Simulation summary

ordered WSe1.5Te0.5 [C2/m, monoclinic], ultrathin sheet, 1 monolayer
functional: HSE06@PBE
remark: doubtful
ionisation energy: 5.31 eV

ordered W0.75Mo0.25S2 [Cm, monoclinic], ultrathin sheet, 2 monolayers
functional: PBE+D3(BJ)
remark: doubtful
ionisation energy: 5.22 eV

InGaS3 [R3c, rhombohedral], (11-20) surface, 12.9 Å thick film
functional: HSE06
ionisation energy: 7.00 eV

ordered In0.5Ga0.5Se [Cm, monoclinic], ultrathin sheet, 1 monolayer
functional: r2SCAN
remark: doubtful
ionisation energy: 6.12 eV

zinc-blende MgSe, (110) surface, 10.5 Å thick film
functional: PBEsol+D3
ionisation energy: 6.28 eV

β-Si3N4 [P63/m, hexagonal], (0001) surface, 5.8 Å thick film
functional: PBE+D3
ionisation energy: 6.18 eV

YSc2N3 [Immm, orthorhombic], (010) surface, 7.0 Å thick film
functional: HSE06
ionisation energy: 3.91 eV

ordered MoSSe0.5Te0.5 [Pm, monoclinic], ultrathin sheet, 2 monolayers
functional: r2SCAN+rVV10
remark: doubtful
ionisation energy: 4.48 eV

AgGaSeTe [Cm, monoclinic], (010) surface, 7.9 Å thick film
functional: r2SCAN+rVV10
ionisation energy: 4.42 eV

zinc-blende InN, (110) surface, 8.8 Å thick film
functional: revPBE+D3(BJ)
ionisation energy: 5.03 eV

wurtzite ZnS [P63mc], (11-20) surface, 7.6 Å film
functional: PBE+D3(BJ)
ionisation energy: 6.22 eV
experimental value: ZnS (phase not stated): ionisation energy 7.5 eV (photothreshold)

Nb2AsP [Pc], (010) surface, 14.3 Å film
functional: PBEsol
ionisation energy: 4.10 eV

ordered Mo0.5W0.5Te2 [C2/m, monoclinic], ultrathin sheet, 1 monolayer
functional: rev-vdW-DF2
ionisation energy: 5.00 eV

Sn2GeSe6 [C2/m, monoclinic], ultrathin sheet, 2 monolayers
functional: PBE+D3(BJ)
ionisation energy: 5.74 eV

ZnSnSb2 [I-42d], (110) surface, 4.4 Å film
functional: r2SCAN
ionisation energy: 4.98 eV

ordered GaSe0.5S0.5 [R3m, rhombohedral], ultrathin sheet, 3 monolayers
functional: PBE+D3(BJ)
remark: doubtful
ionisation energy: 5.11 eV

HT-LiCoO2, (11-20) surface, 7.0 Å thick film
functional: LAK
ionisation energy: 4.77 eV

beta-Na3PS4, (001) surface, 13.8 Å thick film
functional: PBEsol
ionisation energy: 5.74 eV

Li3Bi, (0001)-oriented film, ~8 Å thick
functional: PBEsol+D3(BJ)
ionisation energy: 3.13 eV

ordered WSe1.5S0.5 [Cm, monoclinic], ultrathin sheet, 1 monolayer
functional: PBE+D3(BJ)
remark: doubtful
ionisation energy: 5.34 eV

ordered BiSbSe0.5Te2.5, neutral Te-site vacancy (next to 2 Bi and 1 Sb) in a sheet, periodic cell with 20 atoms
functional: WC
remark: doubtful
ionisation energy: 4.76 eV

r-BN [R3m], sheet, 4 layers
functional: rev-vdW-DF2
remark: doubtful
ionisation energy: 6.04 eV

Al2GaP2As [Imm2], (010) surface, 3.9 Å film
functional: PBE
ionisation energy: 5.58 eV

wurtzite InAs, (10-10) surface, 14.9 Å thick film
functional: PBEsol
ionisation energy: 4.85 eV
experimental value: InAs (F-43m): ionisation energy 5.3 eV (photoemission threshold)